Calculated properties

thortveitite-type indium disilicate | HSE06 | calculated Eg (direct): 4.82 eV | calculated electronic band gap Eg with SOC included: 4.75 eV | density: 5.01 g/cm^3 | decomposition energy ΔEd (compound minus competing phases): -12 meV/atom [measured: density = 5112 kg/m³]
stannite-type Cu2CdSiTe4 | HSE06 | calculated Eg (direct): 1.29 eV | calculated electronic band gap Eg with SOC included: 1.07 eV
Ba3(BO3)P (P63/mmc) | HSE06 | calculated Eg (direct): 2.52 eV
Sb2TeSe2 (R3m) | HSE06 | calculated Eg (direct): 0.64 eV | calculated electronic band gap Eg with SOC included: 0.33 eV